- Ti2Ag in I4/mmm, +0.75% uniaxial strain along [100]: DFT-r2SCAN density of states N(E) averaged over approximately EF ± 0.2 eV 0.555 states/eV per atom, avg. Fermi velocity vF 3.821 10⁵ m/s, E_strain 0.206 meV per atom, uniaxial stress (+ tensile, − compressive) 0.894 GPa
- Zr₂CoAs₂ (zirconium cobalt arsenide) in P6₃/mmc: DFT (LDA) density of states N(E) averaged over approximately EF ± 0.2 eV 0.617 states/eV per atom, largest local magnetic moment (spin contribution) 0.331 Bohr magnetons
- MgCd₃O₄ (magnesium cadmium oxide) in Pmmm: AM05 density of states N(E) averaged over approximately EF ± 0.2 eV 0.085 states/eV per atom
- LuRu2BP in Cmcm: DFT-r2SCAN density of states N(E) averaged over approximately EF ± 0.2 eV 0.424 states/eV per atom, Hill shear modulus 73.03 GPa, VRH Young's modulus 195.1 GPa, νH 0.336, aggregate compressional wave velocity VP 5.567 km/s, isotropic aggregate VS 2.768 km/s
- In-Cu-Au-Sn compound In₂CuAu₃Sn₃ in P3m1: vdW-DF3-opt2 (remark: doubtful) density of states N(E) averaged over approximately EF ± 0.2 eV 0.307 states/eV per atom
- Mo-Co compound MoCo₅ in Cmmm: DFT-r2SCAN density of states N(E) averaged over approximately EF ± 0.2 eV 0.926 states/eV per atom, spin polarization P close to the Fermi level -32.93 %, largest local magnetic moment (spin contribution) 1.721 Bohr magnetons
- Mo₂S₃ (molybdenum sulfide) in P2₁/m, ε_biax = +2.25% in the (001) plane, all other strains zero: mBEEF (remark: doubtful: the average over energy may be far from the value at the Fermi level itself, and can even change the other way) density of states N(E) averaged over approximately EF ± 0.2 eV 0.396 states/eV per atom
- CoZrNi2Si4 in Pmm2, on the lattice of CoPtNi2Si4: DFT-r2SCAN density of states N(E) averaged over approximately EF ± 0.2 eV 0.458 states/eV per atom
- Co₂HfSi₂ (cobalt hafnium silicide) in I4/mmm: MVS density of states N(E) averaged over approximately EF ± 0.2 eV 0.551 states/eV per atom
- BaFeRhO₆ (barium iron rhodium oxide) in P312, at 1.5 gigapascals: vdW-DF-cx (remark: doubtful) density of states N(E) averaged over approximately EF ± 0.2 eV 0.284 states/eV per atom, spin polarization P close to the Fermi level 32.59 %, largest local magnetic moment (spin contribution) 1.797 Bohr magnetons
- In₃Al₂N₄Sb in R3m: DFT-PBEsol density of states N(E) averaged over approximately EF ± 0.2 eV 0.162 states/eV per atom
- BeHgGe₂N₄ in C222: DFT (LDA) density of states N(E) averaged over approximately EF ± 0.2 eV 0.159 states/eV per atom
- V-Ir-Rh-Co compound VIrRhCo in Pmmm, at 8 gigapascals: r2SCAN+rVV10 density of states N(E) averaged over approximately EF ± 0.2 eV 0.504 states/eV per atom, avg. Fermi velocity vF 4.630 10⁵ m/s
- Sc-Ag-Cu compound Sc₂AgCu₂ in I4/mmm: HISS density of states N(E) averaged over approximately EF ± 0.2 eV 0.324 states/eV per atom
- Y-Ru-In compound Y₃Ru₂In in P4/mmm, -1% strain applied along the [100] axis: HSEsol density of states N(E) averaged over approximately EF ± 0.2 eV 0.409 states/eV per atom, E_strain 1.046 meV per atom, uniaxial stress (+ tensile, − compressive) -1.434 GPa
- Co-Ni compound CoNi₂ in C2/m: DFT-r2SCAN density of states N(E) averaged over approximately EF ± 0.2 eV 0.859 states/eV per atom, spin polarization P close to the Fermi level -68.65 %, largest local magnetic moment (spin contribution) 1.907 Bohr magnetons
- Cu-Al compound Cu₄Al₃ in Immm: HISS density of states N(E) averaged over approximately EF ± 0.2 eV 0.137 states/eV per atom
- Mo₂PtS₆ (molybdenum platinum sulfide) in P3̄m1, in the Zr₂PtS₆ lattice: rev-vdW-DF2 density of states N(E) averaged over approximately EF ± 0.2 eV 0.548 states/eV per atom
- CrAs₂Se₆ in R3, (0001) plane strained biaxially by +0.8%: rev-vdW-DF2 density of states N(E) averaged over approximately EF ± 0.2 eV 0.492 states/eV per atom, spin polarization P close to the Fermi level 78.61 %, largest local magnetic moment (spin contribution) 2.436 Bohr magnetons, E_strain 0.371 meV per atom, mean in-plane normal stress in the tension-positive convention 0.389 GPa
- SrAg3Al2 in P6/mmm, +3% uniaxial strain along [0001]: HLE17 density of states N(E) averaged over approximately EF ± 0.2 eV 0.474 states/eV per atom
- Hf₃ScBi₂As₂ (hafnium scandium bismuth arsenide) in P3m1: HSEsol density of states N(E) averaged over approximately EF ± 0.2 eV 0.407 states/eV per atom
- Sr-Sc-Pt-Ga compound SrScPt₂Ga₂ in P3̄m1: DFT-r2SCAN density of states N(E) averaged over approximately EF ± 0.2 eV 0.543 states/eV per atom, Hill shear modulus 30.44 GPa, VRH Young's modulus 81.79 GPa, elastic tensor component C11 168.2 GPa, elastic tensor component C12 98.06 GPa, elastic tensor component C13 49.96 GPa
- RuGe (ruthenium germanide) in Pnma: MN15-L density of states N(E) averaged over approximately EF ± 0.2 eV 0.695 states/eV per atom
- Li2CdSn in F-43m, on the lattice of Li2MgSn: DFT-r2SCAN density of states N(E) averaged over approximately EF ± 0.2 eV 0.049 states/eV per atom